Calculated properties

rev-vdW-DF2 predicts that atomic oxygen bound to Ru(0001) in the presence of 1.3 preadsorbed Cp ligands per nm² (surface cell area 1.59 nm²) (remark: this method missed its lab check on clean surfaces; the clean surface's cell may differ in width) has an adsorption energy difference from the bare surface (positive if weaker) of 0.02 eV.